First-principles data

We ran r²SCAN+rVV10 on monoclinic Ti<sub>2</sub>NbAl<sub>8</sub> in Cm (remark: doubtful: it includes the strain energy of another functional's geometry) and found that its ΔE<sub>f</sub> is -0.4 eV/atom. When Mg2SnSiN4 in I-4 is calculated with WC (remark: doubtful: it includes the strain energy of another functional's geometry), the ΔE<sub>f</sub> is -1.0 eV/atom. We ran PET-OMAD-S (machine-learned potential) on a nanosheet of orthorhombic SnGeSSe in Pmc2<sub>1</sub> (layer count 1) (remark: doubtful: it includes the strain energy of another functional's geometry) and found that its ΔE<sub>f</sub> is -0.2 eV/atom. We ran GGA-PBEsol on hexagonal La<sub>2</sub>Zn<sub>6</sub>Pb<sub>3</sub>Si in P-6m2 and found that its ΔE<sub>f</sub> is 0.0 eV/atom. When cubic Na<sub>3</sub>AsSe<sub>3</sub> in P2<sub>1</sub>3 is calculated with DFT-LDA (remark: doubtful: it includes the strain energy of another functional's geometry), the ΔE<sub>f</sub> is -0.8 eV/atom. We ran PET-OMAD-S (machine-learned potential) on monoclinic In<sub>2</sub>AlGa<sub>3</sub>N<sub>6</sub> in Cm and found that its ΔE<sub>f</sub> is -0.5 eV/atom. We ran GGA-PBEsol on tetragonal LaTeF in P4/nmm and found that its ΔE<sub>f</sub> is -2.7 eV/atom. We ran MACE-MPA-0 (machine-learned potential) on HfTaZr2Nb4W4 in Pmm2 and found that its ΔE<sub>f</sub> is 0.0 eV/atom.